Simulation summary

We ran PBEsol on Al2As4BGa (R3m, no. 160) and found that its computed band gap is 0.24 eV.
When Ni2ScZr (Fm-3m, no. 225) is calculated with HSE06, the computed band gap is 0.00 eV.
We ran HSE06 on Al2CoMo (P4/mmm, no. 123) (remark: not the ground state; doubtful) and found that its computed band gap is 0.00 eV.
We ran HSE06 on PtS3Se5Sn3 (P3m1, no. 156) and found that its computed band gap is 0.87 eV.